Calculated properties

| Formula | Case | Theory | Remark | Result |
|---|---|---|---|---|
| amorphous Si3N4 with 4.3 NH2 and 4.3 NH per nm² | reaction C2H7ClNSi* + H* → C2H8ClNSi at a full inhibitor layer of dichlorodimethylsilane (bound by SiMe2Cl2 + H* → SiC2H6Cl* + HCl; 2.6 per nm²), 1.16 nm² cell | transition-state theory on ωB97M-V//r2SCAN+rVV10 | r2SCAN+rVV10 missed its lab check on layers' densities and losses; its edge-sharing tetrahedra may be unusually reactive; one patch of a glass that a learned potential made; the products lie above the transition state; the slab has a lower form | Arrhenius activation energy of the forward reaction (250 °C) 2.49 eV; log10 of the rate constant of the forward reaction in s⁻¹ (250 °C) -10.9 |
| amorphous HfO<sub>2</sub> with 6.7 OH per 100 Å² of surface | reaction C3H7Cl2OSi* + H* → C3H8Cl2OSi at a full inhibitor layer of trichloro(propyl)silane (bound by Si(nPr)Cl3 + H* → SiC3H7Cl2* + HCl; 2.5 per nm²), slab cell with a surface area of 1.19 nm² | transition-state theory on HSE06-D3(BJ)//r2SCAN+rVV10 | r2SCAN+rVV10 missed its lab check on layers' densities and losses; one patch of a glass that a learned potential made | Arrhenius activation energy of the forward reaction (250 °C) 1.06 eV; log10 of the rate constant of the forward reaction in s⁻¹ (250 °C) 2.4; log10 of the reverse rate constant in s⁻¹ (250 °C) 12.8; Arrhenius activation energy of desorption of the gaseous product (250 °C) 1.49 eV; log10 of the rate constant of desorption of the gaseous product in s⁻¹ (250 °C) 4.5 |
| amorphous SiO<sub>2</sub> with 4.1 OH per 100 Å² of surface | reaction C2F3O2* + H* → CF3COOH at a full inhibitor layer of CF3COOH (bound by CF3COOH + OH* → C2O2F3* + H2O; 3.4 per nm²), slab cell with a surface area of 1.45 nm² | transition-state theory on optB88-vdW//r2SCAN+rVV10 | r2SCAN+rVV10 missed its lab check on layers' densities and losses; a lower path may exist; one patch of a glass that a learned potential made; the products lie above the transition state; the slab has a lower form | Arrhenius activation energy of the forward reaction (250 °C) 0.47 eV; log10 of the rate constant of the forward reaction in s⁻¹ (250 °C) 7.7 |
| amorphous Al<sub>2</sub>O<sub>3</sub> with 7.2 OH per 100 Å² of surface | reaction C6H5S* + H* → PhSH at a full inhibitor layer of benzenethiol (bound by PhSH + OH* → C6H5S* + H2O; 2.7 per nm²), slab cell with a surface area of 1.11 nm² | transition-state theory on HSE06-D3(BJ)//r2SCAN+rVV10 | r2SCAN+rVV10 missed its lab check on layers' densities and losses; one patch of a glass that a learned potential made; the reference surface relaxed to a lower form; the slab has a lower form | Arrhenius activation energy of the forward reaction (250 °C) 0.26 eV; log10 of the rate constant of the forward reaction in s⁻¹ (250 °C) 10.6; log10 of the reverse rate constant in s⁻¹ (250 °C) 8.8 |
| bare copper(111) | reaction C6H13S* → C6H13* + S* at a full inhibitor layer of hexanethiol (bound by HexSH → C6H13S* + ½ H2; 6.1 per nm²), slab cell with a surface area of 1.48 nm² | transition-state theory on r2SCAN+rVV10 | this method missed its lab check on layers' densities and losses | Arrhenius activation energy of the forward reaction (250 °C) 1.53 eV; log10 of the prefactor of the forward reaction in s⁻¹ (250 °C) 13.0; log10 of the rate constant of the forward reaction in s⁻¹ (250 °C) -1.7; log10 of the forward rate per site in s⁻¹, ignoring the reverse reaction (250 °C) -1.7 |
| amorphous TiO<sub>2</sub> with 4.1 OH per 100 Å² of surface | reaction C2H5O* → C2H4 + O* + H* at a full inhibitor layer of ethanol (bound by EtOH + OH* → C2H5O* + H2O; 4.1 per nm²), slab cell with a surface area of 1.46 nm² | transition-state theory on rev-vdW-DF2//r2SCAN+rVV10 | r2SCAN+rVV10 missed its lab check on layers' densities and losses; one patch of a glass that a learned potential made | Arrhenius activation energy of the forward reaction (250 °C) 1.44 eV; log10 of the rate constant of the forward reaction in s⁻¹ (250 °C) -1.6; log10 of the reverse rate constant in s⁻¹ (250 °C) -0.6; Arrhenius activation energy of desorption of the gaseous product (250 °C) 0.27 eV; log10 of the rate constant of desorption of the gaseous product in s⁻¹ (250 °C) 12.5 |
| bare molybdenum(110) | reaction C4H9S* → C4H9* + S* at a full inhibitor layer of butanethiol (bound by BuSH → C4H9S* + ½ H2; 5.9 per nm²), slab cell with a surface area of 1.54 nm² | transition-state theory on r2SCAN+rVV10 | this method missed its lab check on layers' densities and losses; a structure isn't fully relaxed | Arrhenius activation energy of the forward reaction (250 °C) 0.85 eV; log10 of the prefactor of the forward reaction in s⁻¹ (250 °C) 13.2; log10 of the rate constant of the forward reaction in s⁻¹ (250 °C) 5.0; log10 of the forward rate per site in s⁻¹, ignoring the reverse reaction (250 °C) 5.0 |
| bare tungsten(110) | reaction C2H3O2* → CH3* + CO2 at a full inhibitor layer of acetic acid (bound by AcOH → C2H3O2* + ½ H2; 7.4 per nm²), slab cell with a surface area of 1.48 nm² | transition-state theory on rev-vdW-DF2//r2SCAN+rVV10 | r2SCAN+rVV10 missed its lab check on layers' densities and losses; a higher saddle may lie on the way; with estimated vibrations | Arrhenius activation energy of the forward reaction (250 °C) 3.18 eV; log10 of the rate constant of the forward reaction in s⁻¹ (250 °C) -17.3; log10 of the reverse rate constant in s⁻¹ (250 °C) 10.5 |
| bare ruthenium(0001) | reaction C2H5S* → C2H4 + SH* at a full inhibitor layer of ethanethiol (bound by EtSH → C2H5S* + ½ H2; 6.3 per nm²), slab cell with a surface area of 1.57 nm² | transition-state theory on optB88-vdW//r2SCAN+rVV10 | r2SCAN+rVV10 missed its lab check on layers' densities and losses; a higher saddle may lie on the way; the path was followed in a higher electronic state; the saddle covers only part of the step; with estimated vibrations | Arrhenius activation energy of the forward reaction (250 °C) 1.52 eV; log10 of the rate constant of the forward reaction in s⁻¹ (250 °C) -1.5; log10 of the reverse rate constant in s⁻¹ (250 °C) 7.9 |
| hydroxylated m-ZrO<sub>2</sub>(-111) surface (4.5 bridging OH/nm²) | reaction C5H7O2* + H* → Hacac at a full inhibitor layer of acetylacetone (enol) (bound by Hacac + OH* → C5H7O2* + H2O; 3.0 per nm²), slab cell with a surface area of 1.33 nm² | transition-state theory on rev-vdW-DF2//r2SCAN+rVV10 | r2SCAN+rVV10 missed its lab check on layers' densities and losses; a higher saddle may lie on the way; from a constrained structure, not a true saddle; with estimated vibrations | Arrhenius activation energy of the forward reaction (250 °C) 2.52 eV; log10 of the rate constant of the forward reaction in s⁻¹ (250 °C) -10.8 |